First-principles data

evGW0@PBEsol predicts that BaSrAu2O8 (No. 1) has a calculated electronic band gap of 2.18 eV.

MACE-MPA-0 (machine-learned potential) gives Pd6NiAg (P4/mmm) a formation energy of 0.01 eV per atom.

r2SCAN+rVV10 gives Ti2VMoSe8 (Pmm2) an average DOS within approximately ±0.4 eV of the Fermi level of 0.459 states/eV per atom.

DD-PBE0 gives H5NCl2 (No. 44) a calculated electronic band gap of 8.82 eV.